Computed values

MgIrAgIn in No. 216 by DFT-r2SCAN => bulk modulus 128 GPa
Sr4MgZn3 in P4/mmm by DFT-r2SCAN => bulk modulus 25 GPa
Mg2CoIn in No. 63 by DFT-r2SCAN => bulk modulus 56 GPa
Y5Bi4Te in I4/m by r²SCAN+rVV10 => bulk modulus 62 GPa
La2ScRh4As3 in P-4m2 by DFT-r2SCAN => bulk modulus 133 GPa
La2O2(CO3) in No. 15 by DFT-r2SCAN => bulk modulus 117 GPa
HfCoGa in No. 189 by DFT-r2SCAN => bulk modulus 156 GPa
BaAg2S2 in No. 164 by DFT-r2SCAN => bulk modulus 56 GPa
Sc6CrBi2 in No. 189 by DFT-r2SCAN => bulk modulus 64 GPa
TiTe in No. 129 by r²SCAN+rVV10 => bulk modulus 50 GPa
Fe2Bi3 in R-3c by DFT-r2SCAN => bulk modulus 56 GPa
Sc2TaPd9 in No. 123 by DFT-r2SCAN => bulk modulus 178 GPa
CoRhGe2 in No. 26 by DFT-r2SCAN => bulk modulus 159 GPa
Ta7Nb2 in No. 164 by DFT-r2SCAN => bulk modulus 197 GPa
IrPSeS3 in No. 12 by r²SCAN+rVV10 => bulk modulus 40 GPa
SrMg2Pd in No. 63 by DFT-r2SCAN => bulk modulus 38 GPa
Er2RhSi3 in No. 194 by DFT-r2SCAN => bulk modulus 118 GPa
Sc8PTe4Se3 in No. 166 by DFT-r2SCAN => bulk modulus 77 GPa
rhombohedral Th2Fe7 in No. 166 by DFT-r2SCAN => bulk modulus 116 GPa
YPd3Au2 in No. 65 by DFT-r2SCAN => bulk modulus 143 GPa
SrMgPd4Sb2 in No. 166 by DFT-r2SCAN => bulk modulus 78 GPa
Sc5HfRh6 in No. 65 by DFT-r2SCAN => bulk modulus 156 GPa
LiTiPdGa in F-43m by DFT-r2SCAN => bulk modulus 128 GPa
Nb4AuC2Sb in No. 187 by DFT-r2SCAN => bulk modulus 187 GPa